First-principles data

1. ZrNbGeS6 [P3m1]: TPSS electronic DOS in a window of about ±0.2 eV centered on the Fermi energy 0.293 states/eV per atom